* KPbP (space group P6<sub>3</sub>mc), (11-20)-oriented surface, thickness t = 6.2 Å: HISS (remark: doubtful: it includes the strain energy of another functional's geometry) surface energy 0.44 J/m²
* CaZr3N4 (space group P63/mmc), Ti substituting for Zr (site 2 of 2), 1 in 18: DFT-LDA density of states within about 0.4 eV of the Fermi level 0.256 states/eV per atom
* Ga<sub>4</sub>Al<sub>3</sub>P<sub>7</sub> (space group Imm2), point defect Pb<sub>Ga</sub> (site 2 of 2), 1 out of 8: r²SCAN lattice constant a 3.898 Å, lattice constant b 27.36 Å, lattice constant c 5.518 Å, mean distance from the doped site to its 4 nearest neighbours 2.675 Å, change in volume per atom 3.047 %
* NiSe<sub>2</sub> (space group P-3m1), 2D sheet, 5 layers thick: optB86b-vdW calculated band gap 0.00 eV
* HfZr2TiS8 (space group P-3m1), P substituting for S (site 1 of 4), 1 in 24: HSE06+D3(BJ) (remark: doubtful: the run may have ended in a false, metastable or unconverged electronic or spin state) calculated gap between filled and empty levels 0.000 eV, net spin moment of the cell 0.000 μB, largest spin moment on one atom 0.000 μB
* In2Ga4P5As (space group R3), N substituting for P (next to 4 Ga), 1 in 10: RS-DDH calculated widest gap near the Fermi level 0.541 eV, calculated gap between filled and empty levels 0.541 eV
* monoclinic BaCO<sub>3</sub> (space group P2<sub>1</sub>/m), point defect V<sub>O</sub><sup>0</sup> (site 1 of 2), periodic cell with 40 atoms: vdW-DF2 calculated widest gap near the Fermi level 3.141 eV, calculated gap between filled and empty levels 3.141 eV
* CaMg<sub>2</sub>Ti<sub>2</sub>O<sub>7</sub> (space group Imm2), point defect V<sub>Ti</sub><sup>0</sup>, periodic cell with 24 atoms: PBE0 calculated gap between filled and empty levels 2.133 eV, net spin moment of the cell 4 μB, largest spin moment on one atom 0.878 μB
* Ti2RhN (space group R-3m), (11-20) surface, 5.8 Å film: HSE work function 3.48 eV
* ScCu3Ga2 (space group P63/mmc): HSE calculated band gap 0.00 eV
* GeSiCSn (space group Pmm2), (010)-oriented surface, thickness t = 5.6 Å: HSE calculated band gap 0.00 eV
* Sr<sub>2</sub>Sb<sub>2</sub>O<sub>7</sub> (space group Imma), point defect N<sub>O</sub> (site 2 of 3), 1 out of 28: r²SCAN+rVV10 net spin moment of the cell 1 μB, largest spin moment on one atom 0.717 μB